DFT results

We ran HSE06 on KNa2AuO2 [Pnnm, #58] and found that its calculated band gap is 3.57 eV.